Calculated properties

wurtzite AlN doped with O (6.25% of anion sites), charge-compensated by cation vacancies (2.08% of cation sites), Al47N45O3 supercell, cell shape and volume relaxed to zero stress
functional: r²SCAN+rVV10
remark: the same calculation in HSE06 missed its lab check
calculated band gap (counting any defect levels): 3.9 eV

perovskite BaTiO3 with 2 Sn for Ti in 8 formula units, one quasi-random cell, stress-free, space group Cm
functional: DD-PBE0 on r²SCAN+rVV10 geometries
remark: not checked against measurements
calculated band gap: 4.2 eV

Mg-substituted polar orthorhombic Hf0.5Zr0.5O2 with Mg on 3.12% of cation sites and 1.56% of the O sites vacant to compensate it, stress-free, Zr16Hf15MgO63 SQS supercell, one configuration
functional: HSE06 on r²SCAN+rVV10 geometries
remark: not checked against measurements
calculated band gap (counting any defect levels): 5.2 eV

polar orthorhombic (Pca21) ZrO2 with Sc on 12.5% of the cation sites and compensating vacancies on 3.12% of the O sites, stress-free, one quasi-random Zr28Sc4O62 cell
functional: r²SCAN+rVV10
remark: not checked against measurements; the polar phase is strongly distorted
calculated band gap (counting any defect levels): 4.1 eV

tetragonal polymorph of HfO2 (P42/nmc) with 6.25% of its cation sites taken by La and 3.12% by Mo, stress-free, Hf29La2MoO64 SQS supercell, one configuration
functional: DFT-HSE06
remark: not checked against measurements; the tetragonal cell is distorted, and is tetragonal only on average
calculated band gap (counting any defect levels): 4.1 eV

Ce-alloyed anatase TiO2 with 1 Ce on the Ti sublattice per 16 formula units, SG C2, stress = 0
functional: DD-PBE0 on r²SCAN+rVV10 geometries
remark: not checked against measurements
calculated band gap: 3.5 eV

polar orthorhombic (Pca21) Hf0.5Zr0.5O2 with Ti on 6.25% of the cation sites, (111) film at -1% biaxial strain, one quasi-random Hf15Zr15Ti2O64 cell
functional: DFT-PBEsol
remark: not checked against measurements
calculated band gap (counting any defect levels): 3.0 eV

wurtzite AlN alloyed with Lu at 4.17% of the cation sites, cell relaxed to zero stress, single Al46Lu2N48 SQS, lowest-energy polarization inversion path found with no imposed uniformity, 48 f.u.
functional: HSE06 on r²SCAN+rVV10 geometries
calculated band gap (at the transition state): 4.9 eV

tin-doped ZrO2, orthorhombic, space group Pbcn (No. 60), 37.5% cation-site doping, stress-free, Zr20Sn12O64 SQS supercell, one configuration
functional: HSE06 on r²SCAN+rVV10 geometries
remark: not checked against measurements
calculated band gap (counting any defect levels): 5.0 eV

polar orthorhombic (Pca21) ZrO2 with Y on 3.12% of the cation sites and F on 1.56% of the anion sites, stress-free, Zr31YO63F SQS supercell, one configuration
functional: DFT-HSE06
remark: not checked against measurements
calculated band gap (counting any defect levels): 5.6 eV

Pca2₁ Hf0.5Zr0.5O2 with 6.25% Ge on the cation sites, film orientation (111), biaxial strain -2%, one Hf15Zr15Ge2O64 SQS, switching path: uniform, via tetragonal
functional: HSE06 on r²SCAN+rVV10 geometries
remark: the tetragonal structure is distorted
calculated band gap (at the transition state): 5.8 eV

Cd-doped tetragonal (P42/nmc) ZrO2 with Cd on 3.12% of cation sites and compensating vacancies on 1.56% of O sites, stress-free, Zr31CdO63 SQS supercell, one configuration
functional: r²SCAN+rVV10
remark: not checked against measurements
calculated band gap (counting any defect levels): 4.0 eV

Sr-doped tetragonal (P42/nmc) HfO2 with Sr on 3.12% of cation sites and compensating vacancies on 1.56% of O sites, epitaxially strained to the (111) plane of the polar phase at +2% biaxial strain, in its own lowest-energy orientation, single Hf31SrO63 SQS
functional: HSE06 on r²SCAN+rVV10 geometries
remark: not checked against measurements; the tetragonal cell is distorted, and is tetragonal only on average
calculated band gap (counting any defect levels): 5.9 eV

perovskite compound BaTiO3, epitaxial (111) film, -2% in-plane biaxial strain, R3m symmetry
functional: HSE06 on r²SCAN+rVV10 geometries
remark: not checked against measurements
calculated band gap: 3.7 eV

the 180° domain wall on (21-30) in wurtzite GaN, an IDB* with a kink every 2½ cells, whose step moves those kinks, at +5% biaxial strain across the polar axis
functional: r²SCAN+rVV10
remark: not checked against measurements; small changes of the gap are unreliable
calculated band gap (of a single domain, on the supercell's k-mesh): 1.7 eV
calculated band gap (with the walls, on the supercell's k-mesh): 1.7 eV
ΔEv (relative to single domain): 0.02 eV
CBM relative to the single-domain CBM: 0.00 eV

polar orthorhombic (Pca21) HfO2 with Ba on 3.12% of the cation sites and compensating vacancies on 1.56% of the O sites, (111) film at 0% biaxial strain, one quasi-random Hf31BaO63 cell, lowest unconstrained path found for polarization reversal in 32 formula units
functional: HSE06 on r²SCAN+rVV10 geometries
calculated band gap (at the transition state): 5.7 eV

wurtzite Al0.83Sc0.17N with Ga on 8.33% of the cation sites, stress-free, one quasi-random Al36Sc8Ga4N48 cell
functional: HSE06 on r²SCAN+rVV10 geometries
remark: this method missed its lab check
calculated band gap (counting any defect levels): 5.1 eV

TiO2 (rutile), (001)-oriented film strained by 25% of its lattice mismatch with RhO2, P42/mnm phase
functional: DD-PBE0 on r²SCAN+rVV10 geometries
remark: not checked against measurements
calculated band gap: 3.0 eV

the 180° domain wall on (10-10) in R3c LiNbO3, the X wall
functional: HSE06 on r²SCAN+rVV10 geometries
remark: not checked against measurements
calculated band gap (of a single domain, on the supercell's k-mesh): 5.0 eV
calculated band gap (with the walls, on the supercell's k-mesh): 4.2 eV
ΔEv (relative to single domain): 0.19 eV
CBM relative to the single-domain CBM: -0.65 eV

polar orthorhombic (Pca21) HfO2 with La on 3.12% of the cation sites, Al on 3.12% of the cation sites and compensating vacancies on 1.56% of the O sites, stress-free, one quasi-random Hf30LaAlO63 cell, uniform polarization reversal with oxygen crossing the cation planes, through Pbcm
functional: HSE06 on r²SCAN+rVV10 geometries
calculated band gap (at the transition state): 5.1 eV

rock-salt MgO with 2 Be for Mg in 16 formula units, one quasi-random cell, (001) film clamped to the lattice of VN, space group P1
functional: DD-PBE0 on r²SCAN+rVV10 geometries
remark: not checked against measurements
calculated band gap: 8.1 eV

Pca2₁ HfO2 with Lu on 6.25% and Ta on 6.25% of the cation sites, σ = 0, Hf28Lu2Ta2O64 SQS (one configuration), homogeneous P reversal through Pbcm, O anions traversing the metal planes
functional: HSE06 on r²SCAN+rVV10 geometries
calculated band gap (at the transition state): 5.3 eV

Sc-doped tetragonal (P42/nmc) Hf0.5Zr0.5O2 with Sc on 6.25% of cation sites and compensating vacancies on 1.56% of O sites, epitaxially strained to the (111) plane of the polar phase at +2% biaxial strain, in its own lowest-energy orientation, single Hf15Zr15Sc2O63 SQS
functional: DFT-PBEsol
remark: not checked against measurements; the tetragonal cell is distorted, and is tetragonal only on average
calculated band gap (counting any defect levels): 4.0 eV

zinc blende GaN with Mg on 25% of the cation sites and Ti on 25% of the cation sites, stress-free, one quasi-random Ga24Mg12Ti12N48 cell
functional: DFT-PBEsol
remark: the same calculation in HSE06 missed its lab check
calculated band gap (counting any defect levels): 1.3 eV

polar orthorhombic (Pca21) Hf0.5Zr0.5O2 with Ga on 6.25% of the cation sites and compensating vacancies on 1.56% of the O sites, clamped to the polar phase's (001) plane at -1% biaxial strain, in its own lowest orientation, one quasi-random Hf15Zr15Ga2O63 cell
functional: HSE06 on r²SCAN+rVV10 geometries
remark: not checked against measurements
calculated band gap (counting any defect levels): 5.2 eV

TiO2:Dy,F (α-PbO2 structure, 1 Dy_Ti and 1 F_O per cell of 8 f.u.), most stable configuration found, fully relaxed cell, P1 symmetry
functional: HSE06 on r²SCAN+rVV10 geometries
remark: not checked against measurements; the α-PbO2-type cell is partly reconstructed; the α-PbO2-type cell's phonons weren't tested; 4f levels left out
calculated band gap: 4.3 eV

antipolar orthorhombic (Pbca) Hf0.5Zr0.5O2 with N on 6.25% of the anion sites and compensating vacancies on 3.12% of the O sites, stress-free, one quasi-random Hf16Zr16O58N4 cell
functional: r²SCAN+rVV10
remark: not checked against measurements
calculated band gap (counting any defect levels): 3.4 eV

Ni-substituted polar orthorhombic HfO2 with Ni on 6.25% of cation sites and 3.12% of the O sites vacant to compensate it, zero external stress, one special quasi-random Hf30Ni2O62 cell, domain-wall-free switching with interchange of the spacer and polar layers
functional: HSE06 on r²SCAN+rVV10 geometries
remark: another path to the same state is lower
calculated band gap (at the transition state): 4.2 eV

stack of MoS2, MoS2 and WS2 (bottom to top) in AbA BcB CbC stacking, atomic planes listed from the bottom, A/B/C for anions, layers strained to share one in-plane unit cell
functional: rev-vdW-DF2
remark: not checked against measurements
calculated band gap: 1.1 eV

4-layer stack of BN in Ab Bc Cb Ac stacking, registry given bottom first, anions in caps
functional: HSE06 on r²SCAN+rVV10 geometries
remark: not checked against measurements
calculated band gap: 5.5 eV

wurtzite Ga0.75Sc0.25N alloyed with Lu at 12.5% of the cation sites, stress-free, Ga30Sc12Lu6N48 SQS supercell, one configuration
functional: DFT-PBEsol
remark: the same calculation in HSE06 missed its lab check
calculated band gap (counting any defect levels): 2.3 eV

Si-alloyed anatase TiO2 with 1 Si on the Ti sublattice per 8 formula units, epitaxial (001) film, +2% in-plane biaxial strain, P-42m symmetry
functional: HSE06 on r²SCAN+rVV10 geometries
remark: not checked against measurements
calculated band gap: 3.2 eV